First-principles data

Calculations on MgNiAs in F-43m with phonons alone in PBEsol, at 300 K yield an electron mean free path λ (300 K) of 6.5 nm.
With r²SCAN, averaged at 300 K, we obtain for α-NaSbS2 a mean hole effective mass m_h* of 0.31 m_e.